formula & symmetry & case & method & remark & result \\
\hline
cleavage of one H atom from adsorbed SiH2Cl to form SiHCl* and H* on the Sc/Si termination of ScSi(010) (axes chosen so that c < a < b) & - & - & optB88-vdW//rev-vdW-DF2 & not checked against measurements; a pose with a barely broken bond is lower & reaction energy (each species adsorbed separately) 0.21 eV \\
zinc oxide (ZnO) & - & Au at the Zn position, charge state +1, Au relaxed off-center & DFT-PBEsol & sensitive to a small gap between the defect's levels & on-site force constant of Au (softest direction) 5.5 eV/Å²; on-site force constant of Au (intermediate direction) 8.9 eV/Å²; on-site force constant of Au (stiffest direction) 29.5 eV/Å² \\
(CH3)3CNH2(ads) → CH3C(CH2)(CH3)NH2(ads) + H(ads) on Ru(0001) at a Cl precoverage of 5.9 nm⁻² & - & 1.02 nm² of surface per periodic cell & optB88-vdW//rev-vdW-DF2 & the same calculation in rev-vdW-DF2 missed its lab check on clean surfaces' barriers; any barrier to entering the layer is left out & energy of the transition state relative to the gas-phase reactant -0.46 eV \\
zinc blende Al0.75Sc0.25N with compensating cation and N vacancies on 2.08% and 2.08% of their respective sites & - & zero stress, one Al35Sc12N47 special quasirandom structure (SQS) & DFT-PBEsol & not checked against measurements & energy relative to the wurtzite phase 118.2 meV per formula unit \\
the reaction OCHCC(O)O* → CC(O)O* + HCO* on Ir(100) & - & - & RPBE//rev-vdW-DF2 & not checked against measurements & reaction energy (each species adsorbed separately) -0.03 eV \\
oxygen interstitial close to the amorphous Al2O3/amorphous In3GaZn2O8 interface & - & 2.6 Å into amorphous In3GaZn2O8 from interface 2, bonded to 1 O + 1 Zn at charge +1 and to 1 Ga + 1 In + 1 Zn at charge -2 & TASK & one site in one model; the glass itself may hold the carrier; its depth differs with its charge; the same calculation in HSE06 missed its lab check & transition level above valence band of amorphous In3GaZn2O8 (0/-2) 0.48 eV \\
thermal ALD of RuAl on Al-terminated RuAl(100) from Ru(EtCp)2, then AlH(CH3)2 & - & doses: 10 Pa for 2 s then 100 Pa for 10 s, with 5 s purges & a mean-field microkinetic model on rev-vdW-DF2 (worse than guessing on published processes) & this model missed its lab check; depends on steps whose barriers are unknown; the model has no sink for the precursor's carbon, so any that stays limits growth; the cycles deposit an excess of the co-reactant's metal, with solid C favoured; the co-reactant alone keeps depositing its own metal & net Al growth per cycle (400 °C) 1900 atoms/nm²; net Ru growth per cycle (400 °C) 0.00 atoms/nm² \\
amorphous In-Ga-Zn oxide (In:Ga:Zn = 2:1:3) & - & In atom (neighbours O at 2.11, 2.14, 2.18, 2.18, 2.43 and 2.58 Å; nearest metal Zn at 3.20 Å; 2.19 Å from the defect) at an O vacancy (charge +2; the missing O was bonded to 3 In and 1 Zn; nearest metals In at 2.2 Å, Zn at 2.4 Å, In at 2.4 Å, In at 2.5 Å and Zn at 2.8 Å) & DFT-r2SCAN & such values missed their lab check, which had only other elements; a learned potential made the glass & quadrupole coupling C_Q of ¹¹⁵In 120 MHz; field-gradient asymmetry η 0.53 \\
gas-phase dissociation BMe2(Me-amd)⁺ → BMe(Me-amd)⁺ + CH3 & - & Me-amd: N,N'-dimethylacetamidinato & ωB97M-V//ωB97X-D3(BJ) & not checked against measurements & dissociation energy at 0 K 0.77 eV \\
HCOOH* → HCO* + OH* on the Rh(111) surface with 1.9 (Cp) nm⁻² preadsorbed & - & 1.57 nm² of surface per periodic cell & harmonic transition-state theory on RPBE//rev-vdW-DF2 & an adsorbed state may be short-lived & log10 of the forward rate constant in s⁻¹ (200 °C) 3.8; log10 of the forward rate constant in s⁻¹ (300 °C) 5.3; log10 of the forward rate constant in s⁻¹ (400 °C) 6.3 \\
initially clean Cu(111) with 13.7 N atoms added per nm² & - & recoil ejection of N from the surface, PKA: outermost N with 4 N–Cu bonds to the surface, E_PKA = 6.271 eV, direction: outward normal, cell: 0.66 nm², temperature: 0 K, one trajectory & r2SCAN molecular dynamics & may be off, as the trajectory didn't conserve energy well & rise of the N (at 93.74 fs) 3.52 Å \\
the aqueous cleavage of the Si-Si bond of Si(SiH3)(SnH3)(OH)-SiH3 (a cluster model of SiGeSn) by HF2⁻ & - & 3 further explicit waters, etchant at 1 mol/L, associative path & r2SCAN-D4/SMD//B3LYP-D4 & this method missed its lab check & Gibbs energy barrier at 25 °C (largest rise from the reactants or any minimum reached first) 70.3 kJ/mol; log10 of the Eyring rate per bond in s⁻¹ (25 °C, 1 mol/L of etchant) 0.5 \\
a-GaZnO (Ga:Zn = 2:1) & - & O atom (bonded to 2 Ga and 1 Zn; 3.58 Å from the defect) at an O vacancy (charge 0; the missing O was bonded to 2 Ga and 1 Zn; nearest metals Ga at 1.5 Å, Ga at 1.6 Å, Zn at 3.3 Å, Ga at 3.3 Å and Ga at 3.5 Å) & LAK on r2SCAN geometries & such values missed their lab check; a learned potential made the glass & quadrupole coupling C_Q of ¹⁷O 5.25 MHz \\
WN & Pm-3m & added Re atom, having taken the site of one W, which it pushed off & DFT-r2SCAN & - & Bader charge of Re 0.90 e; magnetic moment of Re 0 μB; relaxation volume 8.0 Å³; shortest Re-N distance 2.05 Å \\
rutile SnO2 & P42/mnm & Cu on Sn's site, net spin 2 μB at charge -1 and 1 μB at charge -2 & DFT-HSE06 & such barriers missed their lab check, and real ones can be far lower & classical capture barrier from the configuration-coordinate curves (electron capture at charge -1) 0.04 eV; Marcus capture barrier (electron capture at charge -1) 0.04 eV; classical capture barrier from the configuration-coordinate curves (hole capture at charge -2) 0.87 eV; Marcus capture barrier (hole capture at charge -2) 0.71 eV \\
a-InGaZnO (In:Ga:Zn = 3:1:1) & - & O atom (bonded to 1 In, 2 Ga and 1 Zn; to 1 In, 1 Ga and 1 Zn without the defect; 3.15 Å from the defect) at interstitial H (charge -1; as H on metal; nearest metals Zn at 1.6 Å, Ga at 1.8 Å, In at 3.1 Å, In at 3.3 Å and In at 3.3 Å) & DFT-r2SCAN & such values missed their lab check; a learned potential made the glass; usually not the lowest form at this charge & quadrupole coupling C_Q of ¹⁷O -1.53 MHz; field-gradient asymmetry η 0.58 \\
gaseous AlMe2(NC4H8) & - & name: dimethyl(pyrrolidino)aluminium & ωB97M-V//ωB97X-D3(BJ) & - & change in the cation's energy on relaxing from the neutral's geometry -0.60 eV \\
amorphous In-Zn oxide (In:Zn = 5:1) & - & In atom (neighbours O at 2.06, 2.10, 2.14, 2.17 and 2.50 Å; nearest metal In at 3.15 Å; 2.62 Å from the defect) at interstitial H (charge +1; as a hydroxyl; nearest metals Zn at 2.4 Å, In at 2.6 Å, In at 2.7 Å, In at 3.0 Å and In at 3.1 Å) & DFT-r2SCAN & such values missed their lab check, which had only other elements; a learned potential made the glass; the sign means little, as η is near 1 & quadrupole coupling C_Q of ¹¹⁵In 267 MHz; field-gradient asymmetry η 0.97 \\
IrCl3 + N2H4 → Ir(NH2NH)Cl2 + HCl TS (protolysis, gas phase) & - & triplet pathway, step 1 of 2 & ωB97X-D3(BJ) & - & magnitude of the imaginary frequency 144 cm-1; Cl-H distance (additional bond between the two reactants) 2.02 Å; Cl-H Mayer bond order (additional bond between the two reactants) 0.24; total Hirshfeld charge on the first reactant's atoms -0.47 e; net spin population on the first reactant's atoms 1.95 \\
a-InGaZnO (In:Ga:Zn = 1:2:1) & - & In atom (bonded to 6 O; 3.69 Å from the defect) at interstitial H (charge -1; as H on metal; nearest metals Ga at 1.6 Å, Zn at 2.2 Å, Zn at 2.6 Å, Ga at 3.1 Å and Ga at 3.2 Å) & LAK on r2SCAN geometries & such values missed their lab check, which had only other elements; a learned potential made the glass; usually not the lowest form at this charge; includes a lasting rearrangement of the glass & quadrupole coupling C_Q of ¹¹⁵In -102 MHz \\
α-quartz SiO2 & P3221 & C on O's site next to C on Si's site, in its lowest form at each charge & DD-r2SCAN & the supercell may bias an open shell's anisotropy; not checked against measurements & lowest principal value of the elastic dipole (positive if it expands the crystal) (charge +1, Fermi level at the valence band top) -17.1 eV; middle principal value of the elastic dipole (positive if it expands the crystal) (charge +1, Fermi level at the valence band top) -3.1 eV; highest principal value of the elastic dipole (positive if it expands the crystal) (charge +1, Fermi level at the valence band top) 7.1 eV \\
wurtzite cadmium selenide & - & vanadium at the Cd position, under the most favourable growth conditions for the dopant, Δμ_V = -1.16 eV and Δμ_Cd = -0.46 eV relative to the elemental phases & r2SCAN+rVV10 with HSE06 band edges & not checked against measurements & formation energy with Fermi level at valence band top (charge +3) 0.31 eV; formation energy with Fermi level at valence band top (charge +2) -0.07 eV; formation energy with Fermi level at valence band top (charge +1) -0.21 eV; formation energy with Fermi level at valence band top (charge 0) 1.22 eV; formation energy with Fermi level in mid gap 0.58 eV \\
amorphous InGaZnO4 & - & O atom (neighbours Ga at 1.86 Å (which has 3 O), Ga at 1.88 Å (5 O), Zn at 1.92 Å (5 O); 2.76 Å from the defect) at an O vacancy holding one H (charge -1; as H on metal; the missing O was bonded to 1 In, 2 Ga and 1 Zn; nearest metals Ga at 1.5 Å, Zn at 1.7 Å, In at 2.4 Å, Ga at 2.5 Å and Ga at 2.9 Å) & HSE06 on r2SCAN geometries & such values missed their lab check; a learned potential made the glass; it may ionize in a larger cell; metals trap two of the electrons, and in HSE06 such forms are almost never as stable as charge +1 & quadrupole coupling C_Q of ¹⁷O 5.07 MHz; field-gradient asymmetry η 0.73 \\
diamond cubic Si & Fd-3m & Al on Si's site next to a vacancy of Si, in its lowest form at each charge & DFT-HSE06 & - & transition level above valence band (+1/0) 0.23 eV \\